First-principles data

Task: estimate the r2SCAN+U+rVV10 result for Mn3 O12 Se4 (P-1, No. 2).
Answer: net magnetic moment of the monolayer 13 μB per formula unit, vertical distance between the top and bottom atoms of a layer 5.93 angstrom, interlayer d-spacing of the bulk 6.73 angstrom and min. interlayer contact length 2.65 angstrom

Task: estimate the r2SCAN with HSE06 band edges result for P on N's site in Cs(NH3)NH2 (Pnma) (site 4c at 0.14 0.25 0.38, in equilibrium with the phases into which the crystal would decompose).
Answer: E_form (E_F at midgap) 0.55 eV